Computed values

Task: estimate the harmonic transition-state theory on rev-vdW-DF2 result for the elementary step CHNC(CH3)NC* + O* → CNC(CH3)NC* + OH* on Ru(0001) (remark: this method missed its lab check on barriers).
Answer: lg(kf/s⁻¹) at 200 °C, site-normalised, unit coverages -2.9, lg(kf/s⁻¹) at 300 °C, site-normalised, unit coverages -0.1, lg(kf/s⁻¹) at 400 °C, site-normalised, unit coverages 1.9 and common logarithm of the rate constant of the back reaction in s⁻¹ per site, at 300 °C and unit coverages 2.7

Q: What does harmonic transition-state theory on rev-vdW-DF2 give for the reaction cyclo[C(CHCH)CCHCHCH]* + O* → cyclo[C(CHC)CCHCHCH]* + OH* on Rh(211) (remark: this method missed its lab check on barriers)?
A: The lg(kf/s⁻¹) at 200 °C, site-normalised, unit coverages is 4.4, the lg(kf/s⁻¹) at 300 °C, site-normalised, unit coverages is 5.9, the lg(kf/s⁻¹) at 400 °C, site-normalised, unit coverages is 7.0 and the common logarithm of the rate constant of the back reaction in s⁻¹ per site, at 300 °C and unit coverages is 4.2.

Q: What does harmonic transition-state theory on r²SCAN+rVV10//rev-vdW-DF2 give for the reaction CH3C* → CH3* + C* on Mo(110) (remark: the same calculation in rev-vdW-DF2 missed its lab check on barriers)?
A: The log10 k_fwd (s⁻¹) at 200 °C is -2.9, the log10 k_fwd (s⁻¹) at 300 °C is -0.2, the log10 k_fwd (s⁻¹) at 400 °C is 1.7 and the common logarithm of the rate constant of the back reaction in s⁻¹ per site, at 300 °C and unit coverages is -1.5.

Task: estimate the harmonic transition-state theory on r²SCAN+rVV10//rev-vdW-DF2 result for the reaction Ti(N(CH3)2)4* → Ti(N(CH3)2)3* + N(CH3)2* on Si-terminated C49-TiSi2(021) (axes a < c < b) (remark: the same calculation in rev-vdW-DF2 missed its lab check on barriers).
Answer: log10 k_fwd (s⁻¹) at 200 °C 8.5, log10 k_fwd (s⁻¹) at 300 °C 9.3, log10 k_fwd (s⁻¹) at 400 °C 9.9, common logarithm of the rate constant of the back reaction in s⁻¹ per site, at 300 °C and unit coverages -2.0 and log10 of the reaction probability per gas-surface collision at 300 °C 0.0

Q: What does harmonic transition-state theory on optB88-vdW//rev-vdW-DF2 give for the reaction Ir(acac)3* + O* → Ir(acac)2* + CH3C(O)2CHC(CH3)O* on Ir(111) precovered with 5.0 O per nm² (1.61 nm² cell, acac: acetylacetonate) (remark: the same calculation in rev-vdW-DF2 missed its lab check on clean surfaces' barriers; the barrier may be too low, as DFT didn't follow the whole path; the path may rise further; only an estimate, as no saddle converged; may be too fast, as any rise to the separated fragments isn't counted)?
A: The lg(kf/s⁻¹) at 200 °C, site-normalised, unit coverages is -14.0, the lg(kf/s⁻¹) at 300 °C, site-normalised, unit coverages is -9.2 and the lg(kf/s⁻¹) at 400 °C, site-normalised, unit coverages is -5.9.

Task: estimate the harmonic transition-state theory on rev-vdW-DF2 result for the reaction chain-C6* → CCCC* + C2* on Ni-terminated δ-Ni2Si(100) (axes b < a < c) (chain-C6: a chain of bare carbon atoms) (remark: this method missed its lab check on barriers).
Answer: log10 k_fwd (s⁻¹) at 200 °C -2.9, log10 k_fwd (s⁻¹) at 300 °C -0.3, log10 k_fwd (s⁻¹) at 400 °C 1.5 and common logarithm of the rate constant of the back reaction in s⁻¹ per site, at 300 °C and unit coverages 3.5

Task: estimate the harmonic transition-state theory on RPBE//rev-vdW-DF2 result for Mo(NH)Cl4* → Mo(NH)Cl3* + Cl* on the Mo/N-terminated β-Mo2N(001) surface.
Answer: log10 k_fwd (s⁻¹) at 200 °C 11.0, log10 k_fwd (s⁻¹) at 300 °C 11.3 and log10 k_fwd (s⁻¹) at 400 °C 11.6

Q: What does harmonic transition-state theory on rev-vdW-DF2 give for the conversion of cyclo[CH2CH2CH2CH2CH]* to cyclo[CH2CH2CH2CHCH]* + H* over RhSi(011) (MnP prototype, Si-terminated, axes b < a < c) (remark: this method missed its lab check on barriers)?
A: The log10 k_fwd (s⁻¹) at 200 °C is 2.0, the log10 k_fwd (s⁻¹) at 300 °C is 4.0, the log10 k_fwd (s⁻¹) at 400 °C is 5.3 and the common logarithm of the rate constant of the back reaction in s⁻¹ per site, at 300 °C and unit coverages is 8.4.

Task: estimate the harmonic transition-state theory on RPBE//rev-vdW-DF2 result for CH2CCCHCHC* dissociation to CHCCCHCHC* + H* on the IrAl(110) surface exposing both Al and Ir.
Answer: log10 k_fwd (s⁻¹) at 200 °C 0.7, log10 k_fwd (s⁻¹) at 300 °C 2.9, log10 k_fwd (s⁻¹) at 400 °C 4.5 and common logarithm of the rate constant of the back reaction in s⁻¹ per site, at 300 °C and unit coverages 3.0